Simulation summary

crystal; symmetry; system; functional; shortest Sc–P bond length, q = 0 [Å]; distance of the Sc atom from the lattice site, charge 0 [Å]
ordered In0.25Al0.75P; P-43m; Sc dopant on an Al site, ordered alloy; DD-RSH-CAM; 2.53; 0.01